We ran r2SCAN meta-GGA on CrMnRuSb (space group F-43m) and found that its 3d orbital population per Cr atom (occupied states) is 5.2, its mean energy of the filled chromium 3d states measured from the Fermi level is -2.92 eV, its 3d orbital population per Mn atom (occupied states) is 5.6, its mean energy of the filled manganese 3d states measured from the Fermi level is -3.56 eV, its 4d orbital population per Ru atom (occupied states) is 7.7 and its mean energy of the filled ruthenium 4d states measured from the Fermi level is -2.99 eV.
We ran r2SCAN meta-GGA on Ca2Ni2Ag (space group Immm) and found that its ε_1 at 633 nm is -1.1 and its imaginary part of the dielectric constant at a wavelength of 633 nm is 15.
When Li2Sr2Ge3 (space group Cmcm) is calculated with r2SCAN meta-GGA, the ħω_p is 2.60 eV, the v_F,rms is 3.95 ×10⁵ m/s, the bulk resistivity × electron mean free path is 31.2 ×10⁻¹⁶ Ω m², the lowest Drude plasma frequency is 1.93 eV, the largest principal plasma frequency is 3.22 eV and the best-axis ρλ is 20.8 ×10⁻¹⁶ Ω m².
We ran r2SCAN meta-GGA on Mg6AgZn (space group I4/mmm) and found that its interband imaginary permittivity ε″ at 3 eV is 3.2 and its interband imaginary permittivity ε″ at 5 eV is 0.76.
We ran r²SCAN+rVV10 on Y3In3USe8 (space group R-3m) and found that its net spin moment is 0.0 μ_B/atom.
We ran r²SCAN+rVV10 on InSeI (space group P3m1) and found that its DOS-weighted average of E − E_VBM over occupied I 5p states is -1.73 eV.
When Hf3O3N2 (space group Cmcm) is calculated with r2SCAN meta-GGA, the effective hole mass parallel to a is 0.82 m₀, the hole mass parallel to the c-axis is 1.2 m₀ and the b-axis hole effective mass is 2.4 m₀.
We ran r²SCAN+rVV10 shifted to the HSE06 gap on Rb2YScTe4 (space group P2/m) and found that its calculated onset energy in excess of the band gap E_g is 0.60 eV, its direct absorption onset at α = 10 μm⁻¹ is 2.57 eV, its coefficient of direct absorption for 589 nm light is 0.40 per μm and its ideal solar cell efficiency η (thickness L = 0.5 μm, direct absorption) is 14.1 %.